First-principles data

- RbLiMoO4 [Cc]: the Bethe-Salpeter equation for an X-ray absorption spectrum (on r2SCAN's bands) (remark: at one of O's 4 sites) Bethe–Salpeter O 1s photoabsorption cross section at the lowest-energy peak 2.91 Mb